Simulation summary

- Mn4RhCo3(100) slab (I4/mmm, tetragonal), 10.1 Å slab: AM05 electronic density of states near the Fermi level (within about 0.2 eV) 1.145 states/eV per atom, spin polarisation near the Fermi level 25.81 %, largest atomic spin magnetic moment 3.392 Bohr magnetons